ωB97M-V/C-PCM//B3LYP-D4 run on the aqueous cleavage of the Si-O bond of Si(OSiH3)2F-OSiH3 (a cluster model of SiO2) by H2SO4, 3 further explicit waters, etchant at 1 mol/L, its parts already together, associative path (remark: this method missed its lab check) finished: second-intermediate free energy referenced to the free reactants (adduct, 25 °C) = 64.1 kJ/mol, free energy of the third transition state (Si-O bond breaking) with respect to the isolated reactants at 25 °C = 69.2 kJ/mol
r2SCAN-D4/SMD//B3LYP-D4 run on the aqueous cleavage of the Si-O bond of Si(OSiH3)2Cl-OSiH3 (a cluster model of SiO2) by water (helped by H3PO4), 3 further explicit waters, etchant at 1 mol/L, associative path (remark: this method missed its lab check) finished: second-intermediate free energy referenced to the free reactants (adduct, 25 °C) = 42.3 kJ/mol, free energy of the third transition state (Si-O bond breaking) with respect to the isolated reactants at 25 °C = 56.8 kJ/mol
ωB97M-V/C-PCM//B3LYP-D4 run on aqueous Ga-As scission with HF as the etching species (Ga(OH)2(H2O)-AsH2 cluster for GaAs), 1 M etchant, 3 more waters treated explicitly, bond from the metal to the incoming group forms first (remark: this method missed its lab check; includes the metal's uptake of water; the metal may hold too few waters) finished: ΔG of the second intermediate vs. separated reactants (bond intact, new ligand other than H2O on the metal, 25 °C) = -2.8 kJ/mol